First-principles data

[r2SCAN + spin-orbit coupling] La2ZnSnO6 in R-3: r2SCAN gap with the coupling = 3.74 eV
[r2SCAN meta-GGA] CoRhSb2 in P-3m1: elastic constant (C11) = 197 GPa, elastic constant (C12) = 99.1 GPa, elastic constant (C13) = 80.3 GPa, elastic constant (C33) = 220 GPa, elastic constant (C44) = 92.2 GPa, elastic constant (C14) = 9.7 GPa
[r2SCAN+rVV10] La8P3Se5 in R-3m: interband ε2 (3 eV) = 4.5, interband ε2 (5 eV) = 7.1
[r2SCAN meta-GGA] La10In3Te3 in P-62m: mean Bader basin volume (La) = 29.9 Å³, mean Bader basin volume (In) = 41.2 Å³, mean Bader basin volume (Te) = 39.5 Å³
[r2SCAN meta-GGA] SrNb(PO4)2 in C2/m: quadrupole coupling size (Nb) = 73.5 MHz, highest NQR line (Nb) = 12.0 MHz, field gradient Vzz (P) = -3.34 ×10²¹ V/m², field gradient's asymmetry (P) = 0.60
[r2SCAN meta-GGA] La2Ni2Cu in P4/mbm: states at the Fermi level per eV per atom of its element (La 5d) = 0.99, states at the Fermi level per eV per atom of its element (La 4f) = 0.089, states at the Fermi level per eV per atom of its element (Ni 3d) = 0.40, states at the Fermi level per eV per atom of its element (Cu 3d) = 0.11
[r2SCAN meta-GGA] Nb10Ge6S in P-31m (remark: metallic, and in good metals electrons carry most of the heat): bulk over shear modulus = 1.87, longitudinal sound speed = 6.29 km/s, transverse sound speed = 3.52 km/s, mean sound speed = 3.91 km/s, Debye temperature = 458 K, minimum lattice thermal conductivity = 1.1 W/(m K)
[r2SCAN meta-GGA] Co3FeS4 in P-43m: magnetisation = 0.24 T, spin polarisation at Fermi level = -100 %
[r2SCAN meta-GGA] UCoH6 in R-3m: electrons per atom (filled shells, H 1s) = 1.1, band centre from the Fermi level (filled shells, H 1s) = -5.31 eV
[r2SCAN meta-GGA] FrCaH3 in Pm-3m: mean electron mass = 0.42 electron masses
[r2SCAN shifted to the HSE06 gap] Ca3PuN4 in P2/c: calculated onset above band gap = 0.02 eV, onset of direct absorption at 10 per μm = 1.85 eV, direct absorption at 589 nm = 18 per μm, efficiency of an ideal solar cell 0.5 μm thick by direct absorption = 26.8 %
[r2SCAN meta-GGA] HgBeSe2 in I-42d: bulk modulus = 63 GPa